Compound & Space group & System & Theory & Strain normal to the (001) plane [%] \\
\hline
K$_{2}$AgSbO$_{4}$ & I-4 & biaxial ε$_{∥}$ = +2%, (001) plane & r2SCAN meta-GGA & -2.229 \\
Ni$_{8}$Sn & I4/mmm & biaxial ε$_{∥}$ = -1.5%, (001) plane & r2SCAN meta-GGA & 1.740 \\
Ti$_{2}$Pt$_{2}$GeSi & P-4m2 & biaxial ε$_{∥}$ = -1.2%, (001) plane & r2SCAN meta-GGA & 1.456 \\
BaMgBiF & P4/nmm & biaxial ε$_{∥}$ = +2%, (001) plane & r2SCAN meta-GGA & -2.430 \\
SnTaNbO$_{6}$ & Cm & biaxial ε$_{∥}$ = +0.5%, (001) plane & HSE06 hybrid DFT & -0.923 \\
LuCoPO & P4/nmm & biaxial ε$_{∥}$ = +1.5%, (001) plane & r2SCAN meta-GGA & -1.434 \\
ordered Ga$_{0.75}$Al$_{0.25}$N & I-42m & biaxial ε$_{∥}$ = +1.2%, (001) plane & r2SCAN meta-GGA & -1.294 \\
Li$_{2}$O & P4$_{2}$/mnm & biaxial ε$_{∥}$ = +2%, (001) plane & DFT (PBEsol) & -0.763 \\
Ga$_{2}$AlP$_{2}$As & I-4m2 & biaxial ε$_{∥}$ = -1.5%, (001) plane & r2SCAN meta-GGA & 1.330 \\
MoCo & P4/mmm & biaxial ε$_{∥}$ = +2%, (001) plane & r2SCAN meta-GGA & -1.665 \\
Au$_{3}$AsTe$_{4}$ & I-42m & biaxial ε$_{∥}$ = +1.5%, (001) plane & r2SCAN meta-GGA & -2.412 \\
Cs$_{4}$TlBr$_{5}$ & I4 & biaxial ε$_{∥}$ = +0.5%, (001) plane & r2SCAN meta-GGA & -0.137 \\
NbRh$_{2}$Hg & I4/mmm & biaxial ε$_{∥}$ = -1%, (001) plane & r2SCAN meta-GGA & 1.246 \\
chalcopyrite-type ZnGeP$_{2}$ & - & biaxial ε$_{∥}$ = +1.2%, (001) plane & r2SCAN meta-GGA & -1.045 \\
Rb$_{2}$VF$_{4}$ & I4/mmm & biaxial ε$_{∥}$ = -0.5%, (001) plane & HSE06 hybrid DFT & 0.294 \\
CdZn2S3 & I-4m2 & +0.75% biaxial strain in the (001) plane & r2SCAN meta-GGA & -0.948 \\
MgCoGe & P4/nmm & biaxial ε$_{∥}$ = -0.75%, (001) plane & r2SCAN meta-GGA & 0.570 \\